First-principles data

the Ga$_2$Ti$_6$C(10$\bar{1}$1) surface in P$\bar{3}$m1 was studied in r²SCAN, where its work function φ equals 3.67 eV.
the Hf$_4$BN$_2$(130) surface in Cmcm was studied in RPBE, where its nitrogen adsorption energy calculated with the RPBE functional equals -2.94 eV.
Cd$_{16}$Hg$_8$Mg$_7$CaSe$_{32}$ in P$\bar{4}$2m was studied in HSEsol, where its volume equals 27.9 Å³/atom.
Ni$_4$CaB in P6/mmm was studied in PBEsol, where its magnetic moment equals 0.00 Bohr magnetons per atom.
Mg4HgS5 in R3m was studied in HSE06, where its computed energy band gap equals 2.28 eV.
Mo$_{15}$Ca$_{16}$SiO$_{48}$ in P$\bar{1}$ was studied in r²SCAN+U, where its volume equals 11.8 Å³/atom.
Within r²SCAN, the PdCuKSe$_5$(001) surface in P2$_1$/m is found to have a specific surface energy of 0.24 J/m^2.
AgNaCl$_4$ in P2$_1$/c was studied in HSE06, where its computed energy band gap equals 1.89 eV.
NbZrP in Pnma was studied in r²SCAN, where its ρ$_{calc}$ equals 6.97 g/cm3, its formation energy ΔE$_{cp}$ relative to the most competing phases equals -86 meV/atom, its E$_{coh}$ per atom equals 6.37 eV/atom and its density of states at the Fermi level equals 0.45 per eV per atom.
Within PBEsol, TaNb3C4 in Cmmm is found to have a ρ$_{calc}$ of 9.58 g/cm3, a formation energy ΔE$_{cp}$ relative to the most competing phases of 13 meV/atom and a density of states at the Fermi level of 0.34 per eV per atom.
WScO$_4$ in P$\bar{1}$ was studied in r²SCAN+U (remark: the magnetic order is undecided), where its magnetic moment equals 0.17 Bohr magnetons per atom.
Within B3LYP, Zr$_8$ZnPb$_7$O$_{24}$ in P1 is found to have a ΔH$_f$ of -2.70 eV/atom.
BiMg8Sc15O32 in R-3m was studied in r²SCAN0, where its ΔH$_f$ equals -3.48 eV/atom.
the Cu$_3$Pd$_4$(111) surface in C2/m was studied in r²SCAN, where its work function φ equals 4.97 eV.
ordered ZnSe$_{0.75}$S$_{0.25}$ in P$\bar{4}$3m was studied in r²SCAN, where its modulus of elasticity in shear equals 31 GPa and its E-modulus equals 81 GPa.
Mn$_{16}$SbO$_{31}$ in Cm was studied in r²SCAN+U (remark: the magnetic order is undecided), where its magnetic moment equals 1.10 Bohr magnetons per atom.